Calculated properties

We ran r2SCAN meta-GGA on tetragonal Pb₄SnSeTe₄ in I4/mmm and found that its E_form is -0.5 eV atom⁻¹.
When tetragonal Li₂CsICl₂ in I-42m is calculated with rMS-RPBEl, the volume is 33 Å^3/atom.
We ran r2SCAN meta-GGA on triclinic SrMoW₅S₈ (strontium molybdenum tungsten sulfide) in P1 (at a pressure of 15 GPa) and found that its a-axis lattice constant is 6.300 Å, its b-axis lattice constant is 6.303 Å, its lattice constant c is 6.308 Å, its ρ is 9.034 g/cc, its average distance from each atom to its closest neighbor is 2.402 Å and its shortest Sr nearest-neighbour distance is 2.730 Å.
We ran HSE06+D3 on orthorhombic NOCl in Pnma and found that its volume is 19 Å^3/atom.
When monoclinic Pb₄SSe₂Te in C2/m ((001) in-plane biaxial strain of +1.5%, no out-of-plane cell relaxation) is calculated with HSE06 hybrid DFT, the computed Eg^dir is 0.898 eV.
When orthorhombic CsAg₃F₆ (cesium silver fluoride) in Cmmm is calculated with SevenNet-l3i5 (machine-learned potential), the E_form is -1.5 eV atom⁻¹.
When hexagonal LuScH₂Br₄ in P-62m is calculated with SevenNet-l3i5+D3(BJ) (machine-learned potential), the volume is 20 Å^3/atom.
We ran PET-OMat-S (machine-learned potential) on orthorhombic VTiTaC₃ (vanadium titanium tantalum carbide) in Imm2 and found that its volume is 10 Å^3/atom.
When monoclinic ScFeMo₄ intermetallic in C2/m is calculated with r2SCAN meta-GGA, the volume is 16 Å^3/atom.
When Nb3Ru4In in R-3m is calculated with r2SCAN meta-GGA, the second-order elastic constant C33 is 344.0 GPa, the second-order elastic constant C44 is 22.64 GPa, the Poisson's ratio (Hill) is 0.423, the polycrystalline longitudinal sound velocity is 5.129 km s⁻¹, the transverse elastic wave velocity in the polycrystal is 1.878 km s⁻¹ and the θD from elastic constants is 252.6 K.
We ran r2SCAN meta-GGA on orthorhombic VCr₂GaB₄ (vanadium chromium gallium boride) in Pmmm and found that its θD from elastic constants is 798.2 K.
We ran r2SCAN meta-GGA on tetragonal Zn₄S₂SeTe in P4/mmm and found that its volume is 19 Å^3/atom.